Computed values

According to PBE+U, MnCu<sub>2</sub>GeO<sub>4</sub> (space group Pc, #7) has a lattice constant a of 5.259 Å, a lattice constant b of 5.789 Å, a lattice constant c of 9.055 Å and a β of the conventional cell of 124.7 °.